According to GGA-PBEsol, rutile-structured TiO2 with In-for-Ti and F-for-O substitutions (1 and 1, respectively, per 16-f.u. supercell) (T = 0 K, single domain, strain fixed at the zero-stress geometry, most favorable configuration found, SG Cm, ideal rutile cell axes, a ≤ b) (remark: the same calculation in r2SCAN+rVV10 missed its lab check; a very soft mode makes the permittivity uncertain along one axis; functionals disagree on how polar it is; the cell is polar, so this may be a frozen ferroelectric's response; undoped rutile TiO2 comes out much too soft) has a lowest principal static permittivity of 123, a middle principal static permittivity of 436 and a highest principal static permittivity of 1150.
According to GGA-PBEsol, Ruddlesden-Popper Sr4Ti3O10 with 1 Ca for Sr in 2 formula units (stress-free, space group P1, the ideal Ruddlesden-Popper cell's axes a ≤ b, single domain at 0 K and fixed strain) (remark: the same calculation in r2SCAN+rVV10 missed its lab check; the cell is polar, so this may be a frozen ferroelectric's response) has a lowest principal static permittivity of 42.3, a middle principal static permittivity of 219 and a highest principal static permittivity of 379.
At the r2SCAN+rVV10 with PBEsol's Born charges and ε∞ level, KTaO3 crystallized in a perovskite lattice ((110) film at +2% biaxial strain, space group Cmm2, pseudocubic axes a ≤ b, single domain at 0 K and fixed strain) (remark: this method missed its lab check; the cell is polar, so this may be a frozen ferroelectric's response; the soft mode is very sensitive to the pseudopotentials) shows a lowest principal static permittivity of 36.2, a middle principal static permittivity of 161 and a highest principal static permittivity of 262.
According to LDA, a periodic (111) heterostructure of alternating B1-phase SrO and BaO layers (period of 2 + 2 cation planes, relaxed to zero stress, R-3m, pseudocubic frame with a ≤ b ≤ c, mechanically clamped single-domain response at 0 K) (remark: not checked against measurements) has a lowest principal static permittivity of 33.1, a middle principal static permittivity of 38.5 and a highest principal static permittivity of 38.5.
At the GGA-PBEsol level, a perovskite BaTiO3/BaSnO3 (111) superlattice (3 and 1 cation planes in alternation, σ = 0 cell, space group C2, pc a ≤ b ≤ c, monodomain, clamped, 0 K) (remark: the same calculation in r2SCAN+rVV10 missed its lab check; a very soft mode makes the permittivity uncertain normal to the layers; functionals disagree on whether it's polar; the cell is polar, so this may be a frozen ferroelectric's response) shows a lowest principal static permittivity of 68.4, a middle principal static permittivity of 72.3 and a highest principal static permittivity of 800.
According to GGA-PBEsol, rutile TiO2 with 2 Al for Ti and 1 Mo for Ti in 16 formula units (lowest arrangement found, stress-free, space group Cm, the ideal rutile cell's axes a ≤ b, single domain at 0 K and fixed strain) (remark: the same calculation in r2SCAN+rVV10 missed its lab check; functionals disagree on whether it's polar; the cell is polar, so this may be a frozen ferroelectric's response; undoped rutile TiO2 comes out much too soft) has a lowest principal static permittivity of 192, a middle principal static permittivity of 247 and a highest principal static permittivity of 316.
At the LDA level, a superlattice of alternating rutile TiO2 and SnO2 layers in the (101) orientation (1 and 3 cation planes in turn, stress-free, space group Pc, the ideal rutile cell's axes, single domain at 0 K and fixed strain) (remark: the same calculation in r2SCAN+rVV10 missed its lab check; undoped rutile TiO2 comes out much too soft) shows a lowest principal static permittivity of 14.7, a middle principal static permittivity of 28.0 and a highest principal static permittivity of 34.3.
According to GGA-PBEsol, the 8-formula-unit perovskite BaZrO3 cell containing 1 Bi and 1 Na in place of Ba atoms (lowest-energy config. found, stress = 0, SG Pm, pseudocubic a ≤ b ≤ c, single domain, 0 K, const. strain) (remark: the same calculation in r2SCAN+rVV10 missed its lab check; a very soft mode makes the permittivity uncertain along one axis; the cell is polar, so this may be a frozen ferroelectric's response; its force constants are noisier than usual) has a lowest principal static permittivity of 46.8, a middle principal static permittivity of 49.1 and a highest principal static permittivity of 59.5.